Formula  Space group  Case  Method  WF [eV]
Au₂CuSn₃ intermetallic  P-3m1  (10-10)-oriented surface, 7.4 Å thick layer  DFT-PBEsol  4.26
tin copper oxide SnCuO₂  P4/nmm  (100)-oriented surface, 5.7 Å thick layer  DFT-PBEsol  4.78